DFT results

P1 Pb1 (P$\bar{3}$m1, trigonal)
functional: LDA
magnetization M: 0.00 Bohr magnetons per atom

Bi2 Pd2 Te5 (P$\bar{3}$m1, trigonal)
functional: r²SCAN
solar absorptance of a flat surface: 19 %
quasi-static Q$_{LSPR}$ (−ε$_{1}$/ε$_{2}$) at 532 nm: 1.59
optical reflectivity at a wavelength of 532 nm: 79 %
visible light transmittance of a film 10 nm thick: 20 %

lithium fluoroborate (P6$_{3}$, hexagonal)
functional: r2SCAN+rVV10
magnetization M: 0.00 Bohr magnetons per atom

Os1 Sb1 V14 (C2/m, monoclinic)
functional: r²SCAN
remark: the magnetic order is undecided
magnetization M: 0.11 Bohr magnetons per atom

NaAgSr2O4 (P4/mmm), temperature: 300
functional: Boltzmann equation in PET-MAD (on a structure that the potential relaxed and DFT didn't)
directionally averaged lattice contribution to the thermal conductivity at room temperature (MLFF + BTE): 4.30 W/mK
BTE-calculated κ$_{latt}$ in the direction of easiest heat flow at room temperature (ML interatomic potential): 5.00 W/mK
κ$_{L}$ along the lowest-κ direction at room temperature (MLIP, BTE): 3.90 W/mK
max-to-min anisotropy ratio of the phonon thermal conductivity at room temperature from BTE calculations with a machine-learned force field: 1.29
mean phonon thermal conductivity κ$_{ph}$ at room temperature for isotopically pure material (Boltzmann transport, machine-learned force field): 4.30 W/mK
mode-averaged relative phonon linewidth ⟨Γ/ω⟩ (MLFF + BTE, 300 K): 3.9 %

Hg1 O3 Sb1 (P$\bar{3}$1m, trigonal)
functional: HSE06
calculated electronic band gap: 1.98 eV

zirconium dioxide (P2$_{1}$/m, monoclinic)
functional: r2SCAN+rVV10
compression modulus: 170 GPa
measured: ZrO2 (phase not stated): bulk modulus 212 GPa

CaTiN2 (P63/mmc)
functional: r2SCAN+rVV10
largest principal effective mass of holes: 1.90 m0
energy separation between the highest and second-highest valence bands at the VBM k-point: 0.01 eV
minimum interband spacing to the next-higher band over near-edge electron states: 1.09 eV
minimum splitting between the top two valence bands near the VBM: 0.00 eV
electron DOS effective mass m*$_{DOS}$ (limited): 0.96 m0

Mg1 Na1 P1 (P4/nmm, tetragonal)
functional: a fit to the RPA's screening (on r2SCAN's bands)
inverse range of the dielectric screening: 1.11 Å⁻¹

kesterite Na$_{2}$ZnSnS$_{4}$
functional: r2SCAN+rVV10
highest piezoelectric coupling k² for thickness-longitudinal vibration: 7.2 %
piezoelectric coefficient e$_{33}$ along the direction of its maximum: 0.55 C m⁻²
highest e$_{31}$,f of a substrate-clamped film: 1.38 C m⁻²
(e$_{31}$,f²/ε)_max: 20.3 GPa
piezoelectric d coefficient for hydrostatic loading: 0.0 pC/N
highest piezoelectric coupling k² for thickness-shear vibration: 40.9 %

MgCdGeSe4 (Pnma)
functional: r²SCAN
static relative permittivity: 13.8

Ag2 Te6 Tl3 (I4/mmm, tetragonal)
functional: r2SCAN+rVV10
calculated density: 7.69 g/cm^3
cohesive energy (E$_{coh}$): 2.76 eV atom⁻¹
DOS(E$_{F}$): 0.396 per eV per atom

Hg1 Pt3 Te2 (R$\bar{3}$m, rhombohedral)
functional: r2SCAN+rVV10
formation enthalpy: -0.04 eV atom⁻¹

ordered Ga$_{0.5}$Al$_{0.5}$Sb$_{0.25}$As$_{0.75}$ (Fmm2, orthorhombic)
functional: r2SCAN+rVV10
atomic volume: 24.1 Å3/atom

thorium monotelluride (Fm$\bar{3}$m, cubic)
functional: r²SCAN
solar absorptance of a flat surface: 38 %
quasi-static Q$_{LSPR}$ (−ε$_{1}$/ε$_{2}$) at 633 nm: 0.86
optical reflectivity at a wavelength of 633 nm: 56 %
visible light transmittance of a film 10 nm thick: 56 %

C1 Cl1 Y1 (C2/m, monoclinic)
functional: r2SCAN+rVV10
atomic volume: 19.7 Å3/atom